HSE06 predicts that a slab model of the (001) surface of FeNi2 (about 9 Å thick) has a calculated energy gap of 0.00 eV.

SG4 gives a slab model of the (110) surface of Sr4Mg3 (about 9 Å thick) a WF of 2.69 eV.

PBEsol gives CdZn2S2Se (P63mc) an enthalpy of formation of -0.70 eV atom⁻¹.

r²SCAN+rVV10 predicts that the CaNiO3(11-20) surface (R-3c, rhombohedral) (5.3 Å film) (remark: doubtful: the gap is so narrow that the bands may be crossed or inverted) has a calculated energy gap of 0.14 eV.

r²SCAN+D3(BJ) gives a neutral O vacancy (site 2 of 2) in CuP2O4H4 (P21/c) (44-atom cell) a net spin magnetisation per cell of 4 Bohr magnetons and a maximum site-projected spin moment of 0.730 Bohr magnetons.

TASK predicts that the CrAl(110) surface (Imma, orthorhombic) (8.6 Å film) (remark: doubtful) has a magnetic moment per atom of 0.77 μ_B/atom.

r2SCAN gives the V2SnO6(11-20) surface (P-31m, trigonal) (9.7 Å film) a surface energy γ of 0.92 J/m^2.

r2SCAN gives neutral Au_Br (site 2 of 2) in Rb4AuBr3 (Cmmm, orthorhombic) (32-atom cell) a mean outward NN displacement Δr around the defect of 0.020 angstrom and a max. displacement of host atoms of 0.022 angstrom.

PBEsol predicts that the Ta7Mo(11-20) surface (R-3m, rhombohedral) (6.9 Å film) has a density of states within about 0.2 eV of the Fermi energy of 1.198 states/eV per atom.

PET-MAD-S 1.6+D3(BJ) (machine-learned potential) predicts that SnGe2SSe5 (Cm, monoclinic) has a Voigt–Reuss–Hill shear modulus of 17.02 GPa, an aggregate Young's modulus Y (VRH) of 44.89 GPa, an ω_max(Γ) of the simulation cell of 316.6 cm^-1, a mixing enthalpy with respect to P31m Sn3SSe5 and P31m Ge3SSe5 of 17.76 meV atom⁻¹ and a Poisson's ratio (Hill) of 0.318.

HSE06 predicts that S substituting for O (next to 2 Cr and 1 Ta) in ZrTaCr2O8 (Cmmm) (1 in 16) has a net spin magnetisation per cell of 10 Bohr magnetons and a maximum site-projected spin moment of 2.751 Bohr magnetons.

MS-PBEl predicts that the LaYS2(11-20) surface (R-3m, rhombohedral) (3.9 Å film) (remark: doubtful) has a density of states within about 0.2 eV of the Fermi energy of 0.895 states/eV per atom.